{"compound": "BiPTe2S", "space_group": "No. 10", "method": "MS1", "remark": "doubtful: the gap is so narrow that the bands may be inverted", "mh* (harmonic average over directions) [m₀]": 0.259}
{"compound": "Cu2Al2SSe3", "space_group": "No. 5", "method": "PBEsol", "mh* (harmonic average over directions) [m₀]": 0.388, "G_Hill [GPa]": 30.76, "Young's modulus E in the Hill approximation [GPa]": 81.48, "Poisson's ratio νH in the Hill approximation": 0.324, "longitudinal sound speed in the polycrystalline material [km/s]": 5.091}
{"compound": "Ga2Al2P3Sb", "space_group": "Cmm2", "method": "r2SCAN+SOC", "mh* (harmonic average over directions) [m₀]": 0.248}
{"compound": "Ti4Ni4In2SbP", "space_group": "No. 82", "method": "PBEsol", "remark": "doubtful", "mh* (harmonic average over directions) [m₀]": 0.734}
{"compound": "Ba2AlTaO6", "space_group": "No. 225", "method": "WC", "remark": "doubtful", "mh* (harmonic average over directions) [m₀]": 1.145}
{"compound": "Ir2Bi2SeS", "space_group": "No. 4", "method": "PBEsol", "remark": "doubtful", "mh* (harmonic average over directions) [m₀]": 0.343}
{"compound": "MgSnGe2O4", "space_group": "I4mm", "method": "rVV10", "remark": "doubtful", "mh* (harmonic average over directions) [m₀]": 1.918}
{"compound": "Sc5In3N8", "space_group": "No. 166", "method": "PBEsol", "mh* (harmonic average over directions) [m₀]": 0.404, "G_Hill [GPa]": 121.0, "Young's modulus E in the Hill approximation [GPa]": 302.2, "stiffness matrix element C11 [GPa]": 397.8, "stiffness matrix element C12 [GPa]": 113.0}
{"compound": "ZrSe2S6", "space_group": "No. 12", "method": "r2SCAN+SOC", "mh* (harmonic average over directions) [m₀]": 0.303}
{"compound": "BeZnS2", "space_group": "No. 122", "method": "PBEsol", "mh* (harmonic average over directions) [m₀]": 0.592, "G_Hill [GPa]": 47.95, "Young's modulus E in the Hill approximation [GPa]": 121.7, "stiffness matrix element C11 [GPa]": 132.7, "stiffness matrix element C12 [GPa]": 67.00}
{"compound": "Zn6TiO8", "space_group": "No. 225", "method": "PBEsol+U", "mh* (harmonic average over directions) [m₀]": 0.872, "G_Hill [GPa]": 63.18, "Young's modulus E in the Hill approximation [GPa]": 167.4, "stiffness matrix element C11 [GPa]": 224.0, "stiffness matrix element C12 [GPa]": 126.8}
{"compound": "In2GaAl2Sb5", "space_group": "No. 44", "method": "LDA", "mh* (harmonic average over directions) [m₀]": 0.071, "G_Hill [GPa]": 28.39, "Young's modulus E in the Hill approximation [GPa]": 72.07, "Poisson's ratio νH in the Hill approximation": 0.269, "hardness (Vickers, empirical estimate) [GPa]": 4.287}